When Sr₂NiRuIn₄ [Amm2] is calculated with r2SCAN, the mean atomic volume is 24.0 A^3/atom.

We ran r2SCAN on CaPd2Zn3 [Cmcm] and found that its enthalpy of formation is -0.53 eV/atom.

We ran r2SCAN on NbZnAl₂ [P4/mmm] (remark: metallic, and in good metals electrons carry most of the heat) and found that its K/G is 1.54, its longitudinal wave speed c_L is 6.62 km s⁻¹, its shear-wave speed c_s is 3.90 km s⁻¹, its mean acoustic wave velocity is 4.33 km s⁻¹, its Debye temperature (Θ_D) is 519 K and its κ_L,min is 1.3 W m-1 K-1.

When K₅SrNbP₄ [Cc] is calculated with r2SCAN+rVV10, the energy separation ΔE to the next valence band is 0.00 eV.